{"formula": "platinum silver fluoride PtAgF4", "sg": "C2/m", "xc": "DFT-PBEsol", "remark": "doubtful", "density of states within about 0.2 eV of the Fermi level [states/eV per atom]": 0.840}
{"formula": "V-Al-Fe compound V2Al5Fe", "sg": "Cmmm", "case": "under an applied pressure of 5 GPa", "xc": "DFT-PBEsol", "longest distance from Al to its first shell of neighbours [Å]": 2.727, "change in volume [%]": -3.545}
{"formula": "Co-Ni-Cu compound Co2NiCu", "sg": "P2_1/m", "case": "under uniaxial strain of -1.5% in the [100] direction", "xc": "EAM (force field)", "volume [Å³/atom]": 11.2}
{"formula": "gallium bismuth sulfide GaBiS", "sg": "C2/m", "xc": "MS1", "remark": "doubtful: it includes the strain energy of another functional's geometry", "formation energy [eV/atom]": -0.31}
{"formula": "lead mercury sulfide Pb5HgS6", "sg": "C2/m", "case": "under biaxial strain of +0.8% in the (001) plane", "xc": "DFT-HSE06", "calculated smallest direct gap [eV]": 1.473, "energy relative to the unstrained cell [meV/atom]": 0.684, "mean in-plane stress, positive in tension [GPa]": 0.575}
{"formula": "Mn3Pt2Fe3", "sg": "R-3m", "xc": "DFT-PBEsol", "remark": "not the ground state", "density of states within about 0.2 eV of the Fermi level [states/eV per atom]": 1.055, "spin polarisation near the Fermi level [%]": 6.92, "largest spin moment on one atom [μB]": 3.099}
{"formula": "Cu2PbTe3", "sg": "Imm2", "xc": "DFT-r2SCAN", "formation energy [eV/atom]": -0.14}
{"formula": "Ca5O4Se", "sg": "C2/m", "xc": "SevenNet-l3i5 (machine-learned potential)", "volume [Å³/atom]": 17.3}
{"formula": "WTiSSe2Te", "sg": "P3m1", "xc": "SevenNet-l3i5 (machine-learned potential)", "remark": "doubtful: it includes the strain energy of another functional's geometry", "formation energy [eV/atom]": -0.70}
{"formula": "tin zirconium sulfide Sn4ZrS10", "sg": "P-3m1", "xc": "DFT-HSE06", "remark": "doubtful: it includes the strain energy of another functional's geometry", "formation energy [eV/atom]": -0.66}
{"formula": "BeNaAgSiSe4", "sg": "I-4", "case": "I-4 order with 33% unlike pairs", "xc": "DFT-PBEsol", "energy relative to the I-4 order with 100% unlike pairs [meV/atom]": 82.22}
{"formula": "Co-Pd-Sn compound CoPd3Sn4", "sg": "P-3m1", "case": "at the lattice parameters of CoCu3Sn4", "xc": "DFT-r2SCAN", "mean distance to the nearest neighbour [Å]": 2.571, "mean distance from the Pd site to its 8 nearest neighbours [Å]": 2.664}
{"formula": "CuAlF6", "sg": "P3", "xc": "SevenNet-l3i5 (machine-learned potential)", "bulk modulus [GPa]": 37}
{"formula": "tetragonal WO3", "sg": "P4/ncc", "case": "+1.2% uniaxial strain along [100]", "expt.": "unstrained WO3 (P21/c): band gap 2.7 eV (indirect)", "xc": "DFT-HSE06", "calculated band gap [eV]": 1.69}
{"formula": "CClN", "sg": "Pmmn", "xc": "mBEEF", "remark": "doubtful", "mean electron effective mass [m_e]": 1.02}
{"formula": "Mn-Pt-Au compound MnPt9Au2", "sg": "P4/mmm", "xc": "DFT-PBEsol", "volume [Å³/atom]": 15.1}
{"formula": "magnesium ruthenium hydride Mg2RuH6", "sg": "Fm-3m", "case": "under uniaxial strain of +2% in the [111] direction", "xc": "DFT-HSE06", "volume [Å³/atom]": 8.0}
{"formula": "Sr2Sc2O5", "sg": "C2/m", "xc": "DFT-HSE06", "calculated smallest direct gap [eV]": 5.293}
{"formula": "Ni-Ag-Cu compound NiAg3Cu4", "sg": "Pmm2", "xc": "DFT-PBEsol", "formation energy [eV/atom]": 0.11}
{"formula": "ordered In0.5Ga0.375Al0.125As", "sg": "P-4m2", "xc": "DFT-PBEsol", "median energy of the optical transitions [eV]": 3.544}
{"formula": "Ti4AlC2O", "sg": "P-6m2", "xc": "OFR2", "calculated band gap [eV]": 0.00}
{"formula": "Zr-Mn-Ru compound Zr5Mn4Ru", "sg": "P4/mmm", "xc": "SevenNet-0 (machine-learned potential)", "remark": "without LO-TO splitting", "highest zone-center phonon frequency [cm-1]": 219}
{"formula": "Zn2OS", "sg": "Pmmn", "xc": "DFT-PBEsol", "density [g/cm³]": 5.582, "mean distance to the nearest neighbour [Å]": 2.087, "lattice constant a [Å]": 3.503, "lattice constant b [Å]": 4.056, "lattice constant c [Å]": 7.486, "mean distance from the Zn site to its first shell of neighbours [Å]": 2.054}
{"formula": "Ba2TlNbO6", "sg": "R-3", "case": "+0.8% uniaxial strain along [0001]", "xc": "DFT-HSE06", "calculated smallest direct gap [eV]": 3.938, "energy relative to the unstrained cell [meV/atom]": 0.496, "uniaxial stress, positive in tension [GPa]": 1.335}
{"formula": "magnesium chromium oxide Mg3CrO6", "sg": "R3", "xc": "MACE-MPA-0 (machine-learned potential)", "bulk modulus [GPa]": 122}
{"formula": "nickel rhodium fluoride NiRhF6", "sg": "P-3", "xc": "DFT-PBEsol", "net magnetic moment [μB/atom]": 0.21}
{"formula": "titanium molybdenum tantalum silicide TiMo2TaSi4", "sg": "Pmm2", "case": "under biaxial strain of +2.4% in the (100) plane", "xc": "DFT-r2SCAN", "remark": "doubtful", "energy relative to the unstrained cell [meV/atom]": 14.52}
{"formula": "Hf4N2O5", "sg": "I4cm", "xc": "DFT-PBEsol", "bulk modulus [GPa]": 237}
{"formula": "strontium palladium germanide SrPd5Ge2", "sg": "Immm", "case": "under an applied pressure of 9 GPa", "xc": "DFT-r2SCAN", "longest distance from Pd to its first shell of neighbours [Å]": 2.905, "change in volume [%]": -6.516}
{"formula": "K2I3BrF2", "sg": "I4mm", "xc": "DFT-PBEsol", "mean electron effective mass [m_e]": 0.34}
{"formula": "Ru-Co-Al compound RuCoAl", "sg": "Cmcm", "xc": "DFT (LDA)", "density of states within about 0.2 eV of the Fermi level [states/eV per atom]": 1.070, "spin polarisation near the Fermi level [%]": -11.38, "largest spin moment on one atom [μB]": 1.350}
{"formula": "V11Ir", "sg": "Immm", "xc": "DFT-PBEsol", "calculated band gap [eV]": 0.00}